Simulation summary

beta-trisilicon tetranitride, O(N)-V(N), charge +1, spin 1/2, on the N site with 3 Si at a mean 1.73 Å and the N site with 3 Si at a mean 1.74 Å, about Cs symmetry, nucleus: N with 3 Si at 1.72 to 1.74 Å, 3.52 Å from the atom with the most spin, mean of 2 alike by r2SCAN on HSE06 geometries (remark: this charge is never the stable one) → ¹⁴N nuclear quadrupole coupling constant -2.24 MHz, ∫(ρ↑ − ρ↓) dV over the atom's Voronoi cell 0.039 electrons